Si-N cleavage by aqueous HF/HCl in a Si(CH<sub>3</sub>)(NH<sub>2</sub>)<sub>2</sub>-NHSiH<sub>3</sub> cluster representing SiCN, associative reaction path, 1 M etchant as a preformed complex, 3 added explicit waters by ωB97M-V/SMD//B3LYP-D4 (remark: this method missed its lab check; probably overstates the barrier, as another protonated group would leave first; ωB97M-V's Si-N barriers are far below those from measured etch rates) => gas-phase electronic term ΔE‡_gas of the Gibbs energy of activation at 25 °C 81.2 kJ/mol, continuum solvation contribution to ΔG‡ at 25 °C -29.6 kJ/mol, zero-point correction to the Gibbs free energy barrier at 25 °C -0.5 kJ/mol, ΔH‡_thermal (25 °C, excl. ZPE) -6.1 kJ/mol, ΔG‡ − ΔH‡ at 25 °C (entropic term, −TΔS‡) 12.9 kJ/mol
Si–N bond cleavage by F⁻ in the silicon nitride cluster model Si(NH<sub>2</sub>)<sub>3</sub>-NH<sub>2</sub> in aqueous solution, plus 4 explicit H2O, etchant conc. 1 M, proceeding associatively by ωB97M-V/SMD//B3LYP-D4 (remark: this method missed its lab check; ωB97M-V's Si-N barriers are far below those from measured etch rates) => gas-phase electronic term ΔE‡_gas of the Gibbs energy of activation at 25 °C -34.0 kJ/mol, continuum solvation contribution to ΔG‡ at 25 °C 20.3 kJ/mol, zero-point correction to the Gibbs free energy barrier at 25 °C 11.7 kJ/mol, ΔH‡_thermal (25 °C, excl. ZPE) -2.8 kJ/mol, ΔG‡ − ΔH‡ at 25 °C (entropic term, −TΔS‡) 57.6 kJ/mol